formula	case	functional	remark	c-axis soft-mode frequency [1/cm]	soft-mode fraction of the ionic dielectric constant along c
perovskite-phase SrTiO3 with La occupying 1 of the Sr sites and Al occupying 1 of the Ti sites in 4 formula units	lowest arrangement found, (001) film clamped to the lattice of SrRuO3, space group P1, pseudocubic axes a ≤ b	r2SCAN+rVV10	this method missed its lab check; for one orientation of the dopants; the cell is polar, so this may be a frozen ferroelectric's response; r2SCAN+rVV10 missed a lab check of how strain shifts anatase's soft mode; omits the quantum motion that keeps real SrTiO3 non-polar	168	0.14